DFT results

SiSe2 [P42/nmc] (temperature: 300, carriers: holes, doping: 19) was studied in r2SCAN meta-GGA, where its AMSET-calculated p-type mobility at room temperature along the axis with the second-highest mobility equals 58 cm²/Vs, its fraction of hole scattering due to polar phonons in the pure crystal at room temperature equals 65 %, its Fröhlich scattering rate for holes in the pristine material at room temperature equals 34.8 per ps, its hole mobility at p = 10¹⁹ cm⁻³ and 300 K (AMSET) equals 21 cm²/Vs, its p-type conductivity at p = 10¹⁹ cm⁻³ and 300 K (AMSET) equals 34 S/cm and its maximum p-type power factor along the best axis at room temperature from AMSET equals 61.6 μW/(cm K²).

orthorhombic indium monosulfide (temperature: 300, carriers: holes, doping: 19) was studied in r2SCAN meta-GGA, where its AMSET-calculated p-type mobility at room temperature along the axis with the second-highest mobility equals 72 cm²/Vs, its fraction of hole scattering due to polar phonons in the pure crystal at room temperature equals 95 %, its Fröhlich scattering rate for holes in the pristine material at room temperature equals 51.7 per ps, its hole mobility at p = 10¹⁹ cm⁻³ and 300 K (AMSET) equals 87 cm²/Vs, its p-type conductivity at p = 10¹⁹ cm⁻³ and 300 K (AMSET) equals 140 S/cm and its maximum p-type power factor along the best axis at room temperature from AMSET equals 15.0 μW/(cm K²).

GeS2 [P42/nmc] (temperature: 300, carriers: holes, doping: 19) was studied in r2SCAN meta-GGA, where its AMSET-calculated p-type mobility at room temperature along the axis with the second-highest mobility equals 22 cm²/Vs, its fraction of hole scattering due to polar phonons in the pure crystal at room temperature equals 83 %, its Fröhlich scattering rate for holes in the pristine material at room temperature equals 92.1 per ps, its hole mobility at p = 10¹⁹ cm⁻³ and 300 K (AMSET) equals 12 cm²/Vs, its p-type conductivity at p = 10¹⁹ cm⁻³ and 300 K (AMSET) equals 19 S/cm and its maximum p-type power factor along the best axis at room temperature from AMSET equals 66.0 μW/(cm K²).

Within r2SCAN meta-GGA, Zn4OSe3 [P-43m] (temperature: 300, carriers: holes, doping: 19) is found to have an AMSET-calculated p-type mobility at room temperature along the axis with the second-highest mobility of 27 cm²/Vs, a fraction of hole scattering due to polar phonons in the pure crystal at room temperature of 91 %, a Fröhlich scattering rate for holes in the pristine material at room temperature of 65.5 per ps, a hole mobility at p = 10¹⁹ cm⁻³ and 300 K (AMSET) of 29 cm²/Vs, a p-type conductivity at p = 10¹⁹ cm⁻³ and 300 K (AMSET) of 46 S/cm and a maximum p-type power factor along the best axis at room temperature from AMSET of 12.7 μW/(cm K²).

Within r2SCAN meta-GGA, AlZnON [Pmc21] (temperature: 300, carriers: holes, doping: 19) is found to have an AMSET-calculated p-type mobility at room temperature along the axis with the second-highest mobility of 9 cm²/Vs, a fraction of hole scattering due to polar phonons in the pure crystal at room temperature of 69 %, a Fröhlich scattering rate for holes in the pristine material at room temperature of 37.8 per ps, a hole mobility at p = 10¹⁹ cm⁻³ and 300 K (AMSET) of 15 cm²/Vs, a p-type conductivity at p = 10¹⁹ cm⁻³ and 300 K (AMSET) of 23 S/cm and a maximum p-type power factor along the best axis at room temperature from AMSET of 16.3 μW/(cm K²).